When a neutral Ge vacancy (10-fold site) in BaRh6Ge4 in P-6m2 (33-atom cell, from the pure elements) is calculated with MACE-MPA-0 (machine-learned potential), the E_form is 2.7 eV.
When an aluminum atom occupying a copper lattice site (AlCu) in L12-ordered Au3Cu (1 in 8) is calculated with hybrid DFT (HSE06), the ΔE_sub is -0.8 eV.
When a germanium atom occupying a silicon lattice site (GeSi) (next to 6 Co, 1 Fe and 6 Si) in FeCo3Si4 in R3 (1 in 16) is calculated with DFT (r2SCAN), the average DOS within approximately ±0.4 eV of the Fermi level is 0.403 states/eV per atom, the spin polarization P close to the Fermi level is -31.78 % and the highest spin moment of any atom is 1.007 μB.
When the neutral calcium self-interstitial (Ca_{i}) in CaSb in P-62m (36-atom cell, Sb-rich) is calculated with SevenNet-0 (machine-learned potential) (remark: doubtful: the cell's symmetry or starting geometry may have kept it from a lower structure), the E_form is 1.2 eV.
We ran PET-OMat-S (machine-learned potential) on Pd8AuSn6 in R-3 and found that its B_0 is 99 GPa.
We ran DFT-PBEsol on a nitrogen atom occupying a carbon lattice site (NC) in tantalum carbide (TaC) in I4/mmm (under -1.6% of biaxial strain in the (001) plane, 1 in 16) and found that its unit-cell edge length a is 3.092 angstrom, its length of lattice vector c is 4.460 angstrom, its mean distance between the dopant and its 6 nearest neighbours is 2.254 angstrom and its relative change in mean atomic volume is -0.069 %.
We ran DFT (r2SCAN) on the (110) surface of RuRh2Pt in P4mm (3.8 Å film) and found that its WF is 5.4 eV.
When the (100) face of Pd8SbTe2 in C2/m (7.1 Å film) is calculated with PBEsol+DMFT, the largest lasting magnetic moment of any d shell in the paramagnetic regime is 0.020 μB, the largest instantaneous d-shell magnetic moment is 0.690 μB and the quasiparticle mass enhancement is 1.045.
When the (010) face of InAlTe3 in P21/c (12.2 Å film) is calculated with DFT (LDA) (remark: doubtful: it includes the strain energy of another functional's geometry), the surface energy is 0.3 J/m^2.
We ran DFT (LDA) on the (010) surface of ScIn2N3 in Immm (9.3 Å film) and found that its theoretical minimum direct band gap is 0.705 eV.
When the (100) face of NaCa3Bi2H in Immm (4.6 Å film) is calculated with PET-OMAD-S (machine-learned potential), the surface energy is 0.6 J/m^2.
When the (110) face of Pt4Au5 in I4/mmm (18.1 Å film) is calculated with hybrid DFT (HSE06), the theoretical band gap is 0.0 eV.
We ran DFT (LDA) on a neutral Zn vacancy in MgZn2O3 in P-3m1 (24-atom cell, from the pure elements) (remark: doubtful: it includes the strain energy of another functional's geometry) and found that its E_form is 5.0 eV.
We ran hybrid DFT (HSE06) on a neutral Sc vacancy in ScVCr2O6 in R3 (40-atom cell) and found that its theoretical maximum gap around the Fermi energy is 2.377 eV, its theoretical energy of the lowest unoccupied state relative to the highest occupied state is 2.377 eV, its net μ_spin per cell is 19 μB and its highest spin moment of any atom is 2.614 μB.
We ran DFT (r2SCAN) on the (0001) surface of Pd3Cu in P63/mmc (8.9 Å film) and found that its surface energy is 1.5 J/m^2.
When the (010) face of Au2Ag3 in Fdd2 (10.5 Å film) is calculated with DFT (LDA) (remark: doubtful: a label or description may not fit the structure that was computed), the WF is 4.6 eV.